DFT results

CuAuO2 in I4122, no. 98 was studied in r²SCAN, where its magnitude of the Au quadrupole coupling constant equals 338 MHz and its highest Au NQR frequency equals 173 MHz.
Within r²SCAN, MnNi4Ir in Cmmm is found to have a magnitude of the Ir quadrupole coupling constant of 146 MHz and a highest Ir NQR frequency of 75.6 MHz.